When orthorhombic CsYHgSe3 in Cmcm, no. 63 is calculated with SCAN, the ΔEf is -1.42 eV per atom.